Simulation summary

[PBEsol] Al4RuMo(010) (space group Cmmm), t_film = 16.9 Å: E_surf = 1.2 J m-2
[r2SCAN] CsPb2Cl5 (space group Immm), (100) surface, 8.7 Å film: E_surf = 0.2 J m-2
[PBEsol] fcc Ir (space group Fm-3m), (311) surface, 13.9 Å film: E_surf = 3.4 J m-2
[HSE06] ordered Ga0.6Al0.4P(100) (space group C2), t_film = 4.3 Å: E_surf = 1.5 J m-2
[LDA] AlIrF6(10-10) (space group R-3), t_film = 7.1 Å (remark: doubtful: it includes the strain energy of another functional's geometry): E_surf = 1.5 J m-2
[r2SCAN] RuLa2Ca(100) (space group C2/m), t_film = 18.8 Å: E_surf = 0.4 J m-2
[HSE06] NaBeP (space group P63/mmc), (11-20) surface, 3.7 Å film: E_surf = 0.8 J m-2
[PBEsol] Ag2Mg4Ca(001) (space group P4_2/mnm), t_film = 9.1 Å: E_surf = 0.9 J m-2
[PET-OMat-S (machine-learned potential)] CrAsTe (space group P213), (001) surface, 9.4 Å film: E_surf = 0.6 J m-2
[HSE06] NiW2B2(010) (space group Immm), t_film = 6.8 Å (remark: doubtful: it includes the strain energy of another functional's geometry): E_surf = 3.4 J m-2
[PET-MAD-S 1.6 (machine-learned potential)] ordered Ga0.6Al0.4As(100) (space group I-4m2), t_film = 8.0 Å: E_surf = 0.7 J m-2
[HSE06] Al3GaW3Ge2(001) (space group C2), t_film = 6.7 Å (remark: doubtful: it includes the strain energy of another functional's geometry): E_surf = 2.3 J m-2
[r²SCAN+rVV10] PtMnF6(10-10) (space group R-3), t_film = 7.6 Å (remark: not the ground state; doubtful: it includes the strain energy of another functional's geometry): E_surf = 0.8 J m-2
[HISS] YNi6Ge6 (space group P6/mmm), (10-11) surface, 7.7 Å film (remark: doubtful: it includes the strain energy of another functional's geometry): E_surf = 1.4 J m-2
[HSEsol+SOC] In2Ir2La(100) (space group I4/mmm), t_film = 4.3 Å (remark: doubtful: it includes the strain energy of another functional's geometry): E_surf = 1.2 J m-2
[optB88-vdW] ordered Ta0.5Nb0.5Au(010) (space group Cmm2), t_film = 6.3 Å (remark: doubtful: it includes the strain energy of another functional's geometry): E_surf = 2.0 J m-2
[PET-OMat-S (machine-learned potential)] B5PAs2Sb2(010) (space group Imm2), t_film = 6.9 Å: E_surf = 1.3 J m-2
[r2SCAN] wurtzite gallium(III) phosphide(11-20) (space group P6_3mc), t_film = 5.7 Å: E_surf = 0.9 J m-2; vs experiment: GaP (F-43m): surface energy 1.5 J/m² (single crystal, (110) face, indentation bend fracture)
[PBEsol] Pd3Ta(001) (space group Pmmn), t_film = 9.7 Å: E_surf = 2.0 J m-2
[HSE06] NbFeGe (space group Pnma), (100) surface, 12.5 Å film (remark: doubtful: it includes the strain energy of another functional's geometry): E_surf = 2.8 J m-2
[PBEsol] Co4Fe(100) (space group I4/m), t_film = 9.4 Å: E_surf = 2.8 J m-2
[r2SCAN] Ni3Pt(100) (space group I4/mmm), t_film = 9.0 Å: E_surf = 2.4 J m-2
[HSE06] TiPt3 (space group I4/mmm), (100) surface, 7.8 Å film (remark: doubtful: it includes the strain energy of another functional's geometry): E_surf = 2.5 J m-2
[r2SCAN] Ni3Fe4(11-20) (space group R3m), t_film = 4.9 Å: E_surf = 2.3 J m-2